Relaxed structures from a DFT study of Pd on Si's site at the Frank partial of interstitial type in Si (Fd-3m)

They can include metastable forms and reference structures, such as a clean host or a free molecule. Learned potentials proposed many of the starting structures, and made any amorphous part.

The defect in the dipole's cell (PdSi623), relaxed in r2SCAN:
624
Lattice="20.0514 -20.3168 -0.0005 20.2121 20.3168 -0.0013 0 0 15.3992" pbc="T T T"
Si 25.358 -12.394 0.021
Si 18.651 -9.757 0.023
Si 14.119 -9.166 0.013
Si 20.899 -9.011 0.04
Si 14.134 -6.773 0.048
Si 30.065 3.98 0.008
Si 30.042 6.454 0.018
Si 25.572 6.775 0.043
Si 18.797 9.022 0.037
Si 25.584 9.169 0.006
Si 21.046 9.77 0.018
Si 14.33 12.405 0.016
Si 25.373 -10.051 0.056
Si 27.657 -9.521 0.097
Si 27.653 -7.139 0.108
Si 20.921 -6.66 0.077
Si 29.915 -6.555 0.115
Si 23.199 -5.974 0.093
Si 16.369 -5.898 0.069
Si 29.936 -4.158 0.142
Si 23.242 -3.599 0.129
Si 16.382 -3.517 0.117
Si 25.525 -2.894 0.146
Si 11.797 -2.814 0.123
Si 18.661 -2.738 0.124
Si 21.043 2.749 0.122
Si 27.918 2.777 0.112
Si 23.325 3.525 0.112
Si 16.453 3.605 0.136
Si 23.335 5.906 0.065
Si 16.496 5.981 0.096
Si 9.777 6.56 0.129
Si 18.775 6.67 0.075
Si 12.041 7.144 0.115
Si 12.037 9.526 0.095
Si 14.32 10.06 0.055
Si 25.506 -0.476 0.242
Si 18.713 -0.366 0.187
Si 20.99 0.376 0.182
Si 14.166 2.895 0.165
Si 9.757 4.163 0.176
Si 27.774 0.282 0.337
Si 14.173 0.473 0.278
Si 11.912 -0.296 0.427
Pd 31.08 1.515 1.239
Si 8.295 -1.342 1.476
Si 6.007 -1.139 1.602
Si 35.762 -1.883 1.744
Si 33.634 -1.027 1.661
Si 5.944 1.122 1.659
Si 33.364 1.267 1.701
Si 3.833 1.953 1.743
Si 37.788 1.984 1.736
Si 22.08 18.348 1.735
Si 19.726 -19.145 1.753
Si 17.565 -15.991 1.847
Si 6.384 -4.774 1.843
Si 8.5 -3.638 1.844
Si 22.124 16.006 1.837
Si 19.933 19.161 1.753
Si 24.118 -16.064 1.874
Si 19.76 -15.2 1.862
Si 26.442 -13.254 1.945
Si 13.118 -13.138 1.897
Si 19.759 -12.868 1.904
Si 15.296 -12.196 1.904
Si 21.994 -12.14 1.923
Si 15.289 -9.848 1.936
Si 10.813 -9.578 1.901
Si 10.857 -7.197 1.893
Si 33.314 -4.728 1.894
Si 35.595 -4.2 1.868
Si 6.362 4.737 1.9
Si 33.404 4.874 1.878
Si 28.853 7.185 1.899
Si 22.196 9.028 1.945
Si 28.899 9.573 1.893
Si 24.426 9.882 1.926
Si 17.7 12.16 1.917
Si 24.43 12.241 1.888
Si 19.935 12.886 1.897
Si 26.614 13.215 1.87
Si 13.246 13.263 1.942
Si 19.928 15.218 1.853
Si 28.739 -10.441 2.025
Si 22.017 -9.803 1.962
Si 24.294 -9.173 1.982
Si 17.514 -9.003 1.953
Si 30.995 -7.491 2.026
Si 24.32 -6.806 2.014
Si 17.525 -6.645 1.991
Si 26.604 -6.18 2.034
Si 12.978 -6.031 1.976
Si 19.786 -5.875 2.006
Si 12.966 -3.594 2.038
Si 19.817 -3.513 2.045
Si 15.227 -2.735 2.05
Si 24.485 2.74 2.041
Si 19.888 3.529 2.043
Si 26.753 3.59 2.024
Si 31.375 3.703 1.994
Si 19.918 5.893 2.003
Si 26.73 6.029 1.969
Si 13.108 6.208 2.043
Si 22.182 6.666 1.985
Si 15.388 6.828 2.017
Si 8.694 7.496 2.039
Si 15.408 9.192 1.981
Si 17.683 9.823 1.958
Si 10.953 10.446 2.023
Si 26.655 -3.761 2.059
Si 28.943 -3.099 2.093
Si 22.105 -2.786 2.057
Si 22.135 -0.41 2.114
Si 17.572 0.422 2.119
Si 17.598 2.799 2.063
Si 10.792 3.156 2.136
Si 13.07 3.801 2.08
Si 15.304 -0.34 2.175
Si 24.404 0.344 2.154
Si 28.907 -0.616 2.308
Si 10.873 0.717 2.427
Si 30.964 0.227 3.219
Si 8.82 -0.07 3.338
Si 5.029 -1.931 3.549
Si 34.613 1.963 3.542
Si 32.498 -1.56 3.605
Si 36.771 1.181 3.64
Si 7.145 1.593 3.58
Si 20.744 -18.342 3.683
Si 2.874 -1.161 3.651
Si 36.825 -1.131 3.656
Si 2.831 1.153 3.667
Si 18.912 18.36 3.676
Si 20.833 -16.001 3.782
Si 23.05 -15.263 3.801
Si 16.501 -15.212 3.79
Si 16.447 -12.892 3.825
Si 23.081 -12.949 3.844
Si 18.657 -12.089 3.836
Si 11.958 -10.217 3.834
Si 9.706 -6.544 3.808
Si 5.178 -4.221 3.759
Si 9.724 -4.153 3.792
Si 32.234 -3.856 3.813
Si 7.444 3.878 3.822
Si 30.003 4.194 3.832
Si 34.554 4.251 3.797
Si 29.996 6.578 3.827
Si 32.131 7.74 3.819
Si 27.747 10.235 3.819
Si 21.048 12.111 3.825
Si 27.787 12.603 3.798
Si 23.262 12.916 3.809
Si 16.608 12.973 3.833
Si 23.222 15.239 3.767
Si 16.629 15.292 3.785
Si 18.85 16.017 3.773
Si 25.36 -12.392 3.87
Si 25.375 -10.048 3.905
Si 18.658 -9.749 3.874
Si 27.658 -9.517 3.945
Si 14.122 -9.155 3.864
Si 20.906 -9.003 3.89
Si 14.135 -6.765 3.899
Si 20.93 -6.652 3.926
Si 23.209 -5.964 3.942
Si 16.371 -5.894 3.92
Si 23.334 5.907 3.913
Si 16.496 5.981 3.945
Si 18.775 6.671 3.925
Si 25.571 6.778 3.889
Si 18.797 9.022 3.885
Si 25.585 9.171 3.852
Si 12.037 9.527 3.945
Si 21.047 9.77 3.866
Si 14.321 10.058 3.904
Si 14.332 12.402 3.865
Si 27.654 -7.133 3.956
Si 29.914 -6.547 3.961
Si 29.927 -4.146 3.996
Si 23.255 -3.589 3.976
Si 16.383 -3.515 3.968
Si 25.546 -2.881 3.996
Si 11.796 -2.813 3.972
Si 18.662 -2.736 3.974
Si 18.713 -0.364 4.036
Si 20.991 0.377 4.03
Si 21.043 2.749 3.97
Si 27.931 2.832 3.962
Si 14.165 2.895 4.014
Si 23.325 3.527 3.957
Si 16.453 3.605 3.985
Si 9.757 4.163 4.026
Si 9.777 6.56 3.979
Si 12.041 7.144 3.965
Si 25.563 -0.463 4.093
Si 14.172 0.473 4.128
Si 27.841 0.312 4.212
Si 11.91 -0.295 4.277
Si 8.294 -1.341 5.326
Si 31.442 1.407 5.284
Si 6.006 -1.141 5.452
Si 33.738 -1.088 5.516
Si 5.942 1.121 5.51
Si 33.716 1.177 5.483
Si 19.725 -19.145 5.601
Si 35.84 -1.937 5.587
Si 3.832 1.954 5.593
Si 37.789 1.986 5.581
Si 22.076 18.348 5.583
Si 19.927 19.16 5.599
Si 24.118 -16.064 5.723
Si 17.579 -15.99 5.707
Si 19.77 -15.201 5.717
Si 13.094 -13.186 5.738
Si 10.855 -7.189 5.747
Si 6.384 -4.774 5.693
Si 33.327 -4.72 5.737
Si 35.622 -4.237 5.716
Si 8.501 -3.637 5.694
Si 31.221 3.68 5.731
Si 6.362 4.737 5.75
Si 33.331 4.81 5.714
Si 24.431 12.24 5.738
Si 19.937 12.885 5.746
Si 26.615 13.215 5.719
Si 19.929 15.217 5.702
Si 22.125 16.006 5.686
Si 26.443 -13.253 5.794
Si 19.762 -12.869 5.757
Si 15.276 -12.217 5.751
Si 21.995 -12.142 5.774
Si 15.28 -9.862 5.785
Si 22.015 -9.807 5.812
Si 10.81 -9.565 5.756
Si 24.29 -9.18 5.833
Si 17.509 -9.01 5.802
Si 17.523 -6.65 5.84
Si 12.977 -6.027 5.827
Si 26.726 6.045 5.821
Si 22.182 6.666 5.834
Si 28.843 7.219 5.758
Si 22.197 9.029 5.794
Si 15.409 9.192 5.83
Si 28.891 9.597 5.752
Si 17.683 9.825 5.806
Si 24.426 9.882 5.775
Si 17.7 12.162 5.762
Si 13.249 13.268 5.785
Si 28.74 -10.438 5.874
Si 30.998 -7.485 5.873
Si 24.311 -6.816 5.864
Si 26.59 -6.199 5.886
Si 19.786 -5.877 5.854
Si 26.627 -3.791 5.915
Si 12.965 -3.591 5.888
Si 19.818 -3.514 5.893
Si 22.108 -2.785 5.904
Si 15.226 -2.734 5.899
Si 24.484 2.748 5.887
Si 17.598 2.799 5.912
Si 19.888 3.53 5.891
Si 26.746 3.609 5.874
Si 13.07 3.8 5.93
Si 19.918 5.893 5.852
Si 13.108 6.208 5.893
Si 15.389 6.828 5.867
Si 8.695 7.498 5.888
Si 10.954 10.45 5.871
Si 28.903 -3.146 5.959
Si 22.143 -0.408 5.954
Si 15.303 -0.339 6.024
Si 17.571 0.423 5.967
Si 24.419 0.351 5.993
Si 10.791 3.155 5.986
Si 28.83 -0.706 6.226
Si 10.869 0.717 6.278
Si 30.879 0.088 7.111
Si 8.816 -0.07 7.19
Si 5.029 -1.935 7.399
Si 32.539 -1.577 7.43
Si 7.137 1.592 7.434
Si 34.671 1.956 7.436
Si 20.742 -18.344 7.535
Si 2.874 -1.163 7.499
Si 36.837 -1.138 7.515
Si 2.829 1.151 7.517
Si 36.816 1.176 7.512
Si 18.922 18.356 7.533
Si 20.838 -16.003 7.636
Si 16.479 -15.218 7.632
Si 5.181 -4.226 7.611
Si 9.723 -4.15 7.644
Si 34.524 4.245 7.629
Si 23.223 15.237 7.617
Si 16.639 15.276 7.644
Si 18.856 16.013 7.624
Si 23.053 -15.265 7.654
Si 23.081 -12.951 7.696
Si 16.439 -12.898 7.672
Si 25.36 -12.393 7.72
Si 18.651 -12.094 7.684
Si 11.958 -10.226 7.68
Si 18.653 -9.754 7.723
Si 14.119 -9.159 7.712
Si 20.901 -9.007 7.74
Si 14.134 -6.768 7.748
Si 9.705 -6.54 7.662
Si 32.246 -3.865 7.658
Si 7.443 3.877 7.672
Si 29.968 4.173 7.659
Si 29.993 6.561 7.67
Si 25.567 6.783 7.743
Si 32.126 7.728 7.662
Si 18.799 9.023 7.734
Si 25.582 9.176 7.706
Si 21.049 9.769 7.717
Si 27.741 10.247 7.679
Si 21.05 12.11 7.675
Si 14.333 12.404 7.712
Si 27.783 12.611 7.654
Si 23.264 12.915 7.66
Si 16.612 12.962 7.687
Si 25.374 -10.05 7.755
Si 27.658 -9.52 7.796
Si 27.654 -7.138 7.807
Si 20.924 -6.657 7.776
Si 29.917 -6.555 7.814
Si 23.202 -5.97 7.792
Si 16.369 -5.896 7.769
Si 23.245 -3.594 7.828
Si 16.382 -3.516 7.816
Si 25.531 -2.888 7.849
Si 11.796 -2.812 7.824
Si 18.662 -2.737 7.821
Si 21.042 2.75 7.819
Si 27.903 2.822 7.811
Si 23.323 3.528 7.807
Si 16.454 3.604 7.835
Si 23.333 5.909 7.764
Si 16.497 5.98 7.795
Si 9.776 6.56 7.828
Si 18.777 6.671 7.774
Si 12.04 7.143 7.813
Si 12.037 9.526 7.792
Si 14.321 10.059 7.752
Si 29.935 -4.158 7.851
Si 18.715 -0.364 7.881
Si 20.993 0.378 7.873
Si 14.166 2.895 7.864
Si 9.756 4.162 7.876
Si 25.526 -0.465 7.953
Si 14.172 0.474 7.977
Si 11.91 -0.295 8.127
Si 27.787 0.301 8.079
Si 31.39 1.356 9.116
Si 8.29 -1.342 9.178
Si 6.001 -1.14 9.304
Si 33.671 1.154 9.318
Si 35.838 -1.941 9.44
Si 33.729 -1.108 9.369
Si 5.932 1.121 9.364
Si 22.082 18.347 9.436
Si 19.739 -19.147 9.465
Si 17.566 -15.992 9.55
Si 8.499 -3.638 9.547
Si 3.818 1.951 9.452
Si 37.807 1.984 9.453
Si 31.198 3.642 9.548
Si 22.128 16.005 9.537
Si 19.936 19.159 9.454
Si 24.118 -16.068 9.576
Si 19.76 -15.203 9.564
Si 26.441 -13.256 9.644
Si 13.085 -13.204 9.581
Si 19.757 -12.872 9.605
Si 15.267 -12.227 9.598
Si 21.991 -12.146 9.623
Si 15.274 -9.871 9.633
Si 10.81 -9.574 9.603
Si 10.855 -7.195 9.596
Si 6.384 -4.778 9.55
Si 33.325 -4.728 9.587
Si 35.621 -4.242 9.566
Si 6.362 4.735 9.6
Si 33.309 4.788 9.555
Si 28.844 7.206 9.606
Si 22.197 9.029 9.647
Si 28.891 9.584 9.602
Si 24.428 9.882 9.631
Si 17.703 12.156 9.615
Si 24.431 12.24 9.592
Si 19.938 12.883 9.596
Si 26.617 13.21 9.581
Si 13.249 13.261 9.636
Si 19.934 15.215 9.553
Si 28.739 -10.443 9.724
Si 22.011 -9.81 9.662
Si 24.286 -9.185 9.682
Si 17.502 -9.016 9.651
Si 30.998 -7.496 9.724
Si 24.305 -6.822 9.714
Si 17.518 -6.655 9.689
Si 26.585 -6.207 9.735
Si 12.976 -6.031 9.677
Si 19.78 -5.882 9.704
Si 12.966 -3.594 9.738
Si 19.811 -3.518 9.743
Si 15.227 -2.735 9.749
Si 24.472 2.743 9.741
Si 19.889 3.53 9.742
Si 26.733 3.6 9.728
Si 19.919 5.895 9.704
Si 26.724 6.039 9.671
Si 13.108 6.208 9.742
Si 22.184 6.666 9.687
Si 15.389 6.827 9.716
Si 8.693 7.494 9.738
Si 15.41 9.19 9.678
Si 17.685 9.82 9.657
Si 10.954 10.442 9.721
Si 26.619 -3.801 9.764
Si 28.896 -3.159 9.806
Si 22.098 -2.79 9.755
Si 22.122 -0.412 9.807
Si 24.387 0.346 9.85
Si 17.572 0.423 9.815
Si 17.599 2.799 9.762
Si 10.792 3.155 9.835
Si 13.07 3.8 9.78
Si 15.304 -0.339 9.873
Si 28.811 -0.722 10.071
Si 10.873 0.717 10.127
Si 8.82 -0.069 11.037
Si 30.858 0.075 10.966
Si 5.024 -1.93 11.253
Si 32.526 -1.584 11.285
Si 7.144 1.593 11.278
Si 34.624 1.939 11.282
Si 20.723 -18.346 11.41
Si 2.868 -1.161 11.357
Si 36.839 -1.139 11.364
Si 2.815 1.152 11.383
Si 36.781 1.174 11.36
Si 18.923 18.356 11.383
Si 20.83 -16.004 11.484
Si 23.048 -15.268 11.502
Si 16.467 -15.226 11.478
Si 23.077 -12.954 11.545
Si 16.432 -12.905 11.519
Si 18.644 -12.1 11.533
Si 11.957 -10.235 11.527
Si 9.707 -6.548 11.513
Si 5.176 -4.22 11.462
Si 9.725 -4.155 11.494
Si 32.24 -3.873 11.508
Si 7.444 3.877 11.522
Si 29.973 4.144 11.498
Si 34.512 4.232 11.47
Si 29.999 6.536 11.515
Si 32.124 7.717 11.508
Si 27.756 10.218 11.543
Si 21.047 12.111 11.528
Si 27.791 12.591 11.512
Si 23.261 12.917 11.512
Si 16.613 12.961 11.537
Si 23.22 15.239 11.471
Si 16.641 15.275 11.493
Si 18.856 16.013 11.473
Si 25.357 -12.397 11.57
Si 25.371 -10.055 11.605
Si 18.649 -9.759 11.572
Si 27.655 -9.526 11.645
Si 14.116 -9.164 11.562
Si 20.896 -9.013 11.589
Si 14.133 -6.772 11.597
Si 20.919 -6.662 11.625
Si 23.196 -5.977 11.642
Si 16.368 -5.898 11.619
Si 23.336 5.907 11.617
Si 16.496 5.981 11.645
Si 18.775 6.671 11.626
Si 25.576 6.775 11.6
Si 18.797 9.024 11.588
Si 25.587 9.168 11.56
Si 12.037 9.524 11.644
Si 21.047 9.77 11.568
Si 14.322 10.054 11.601
Si 14.335 12.397 11.56
Si 27.649 -7.146 11.656
Si 29.914 -6.566 11.661
Si 29.928 -4.174 11.695
Si 23.236 -3.601 11.676
Si 16.381 -3.518 11.667
Si 25.52 -2.901 11.698
Si 11.797 -2.814 11.673
Si 18.659 -2.738 11.673
Si 18.708 -0.366 11.733
Si 20.982 0.377 11.726
Si 21.041 2.749 11.672
Si 27.899 2.805 11.658
Si 14.166 2.895 11.714
Si 23.322 3.526 11.663
Si 16.454 3.605 11.685
Si 9.757 4.162 11.726
Si 9.776 6.559 11.679
Si 12.04 7.142 11.664
Si 25.504 -0.478 11.797
Si 14.174 0.473 11.826
Si 27.757 0.278 11.917
Si 11.912 -0.296 11.976
Si 8.296 -1.341 13.025
Si 31.336 1.288 12.988
Si 6.008 -1.139 13.152
Si 33.731 -1.112 13.218
Si 5.947 1.122 13.21
Si 33.627 1.149 13.181
Si 19.684 -19.145 13.331
Si 35.839 -1.94 13.287
Si 3.836 1.953 13.296
Si 37.732 1.979 13.328
Si 22.07 18.351 13.291
Si 19.919 19.16 13.313
Si 24.118 -16.064 13.424
Si 17.558 -15.995 13.396
Si 19.754 -15.208 13.412
Si 13.082 -13.213 13.428
Si 15.264 -12.232 13.447
Si 10.857 -7.202 13.447
Si 6.384 -4.774 13.394
Si 33.331 -4.74 13.427
Si 35.622 -4.24 13.412
Si 8.5 -3.637 13.394
Si 31.208 3.589 13.382
Si 6.362 4.737 13.45
Si 33.304 4.777 13.4
Si 24.43 12.24 13.44
Si 19.934 12.886 13.449
Si 26.614 13.216 13.423
Si 19.926 15.218 13.408
Si 22.121 16.008 13.389
Si 26.442 -13.254 13.494
Si 19.751 -12.877 13.454
Si 21.986 -12.151 13.472
Si 15.274 -9.874 13.483
Si 22.005 -9.817 13.511
Si 10.813 -9.585 13.455
Si 24.279 -9.194 13.532
Si 17.502 -9.018 13.501
Si 17.518 -6.656 13.539
Si 12.977 -6.034 13.526
Si 26.736 6.023 13.528
Si 22.182 6.665 13.536
Si 28.883 7.14 13.486
Si 22.196 9.028 13.496
Si 15.408 9.193 13.531
Si 28.911 9.542 13.472
Si 17.682 9.826 13.51
Si 24.426 9.882 13.478
Si 17.698 12.164 13.471
Si 13.251 13.254 13.481
Si 28.74 -10.441 13.575
Si 30.998 -7.493 13.575
Si 24.295 -6.834 13.563
Si 26.571 -6.225 13.584
Si 19.78 -5.883 13.555
Si 26.597 -3.829 13.612
Si 12.966 -3.596 13.588
Si 19.812 -3.519 13.593
Si 28.865 -3.197 13.642
Si 22.099 -2.79 13.606
Si 15.226 -2.736 13.599
Si 24.479 2.738 13.593
Si 17.598 2.799 13.613
Si 19.887 3.529 13.593
Si 26.747 3.589 13.582
Si 13.071 3.8 13.63
Si 19.918 5.893 13.554
Si 13.108 6.208 13.593
Si 15.388 6.829 13.567
Si 8.694 7.496 13.588
Si 10.954 10.445 13.572
Si 22.119 -0.412 13.656
Si 15.304 -0.34 13.724
Si 24.382 0.343 13.699
Si 17.571 0.422 13.668
Si 10.792 3.155 13.685
Si 28.776 -0.782 13.868
Si 10.874 0.717 13.977
Si 30.781 -0.063 14.801
Si 8.822 -0.071 14.887
Si 5.03 -1.931 15.099
Si 32.512 -1.617 15.109
Si 7.148 1.593 15.13
Si 20.744 -18.344 15.236
Si 2.875 -1.161 15.201
Si 36.809 -1.135 15.226
Si 2.831 1.152 15.217
Si 36.687 1.177 15.249
Si 34.496 1.944 15.187
Si 18.901 18.363 15.243
Si 20.832 -16.002 15.332
Si 16.472 -15.225 15.326
Si 5.178 -4.221 15.309
Si 9.725 -4.153 15.342
Si 32.254 -3.896 15.347
Si 34.513 4.244 15.316
Si 27.787 12.602 15.35
Si 23.221 15.239 15.317
Si 18.845 16.019 15.327
Si 23.048 -15.265 15.351
Si 23.079 -12.951 15.394
Si 16.432 -12.902 15.368
Si 18.645 -12.098 15.382
Si 11.958 -10.243 15.38
Si 9.706 -6.545 15.359
Si 7.445 3.878 15.371
Si 32.135 7.703 15.366
Si 27.747 10.234 15.374
Si 21.047 12.111 15.376
Si 23.261 12.917 15.36
Si 16.606 12.975 15.394
Si 16.625 15.293 15.354
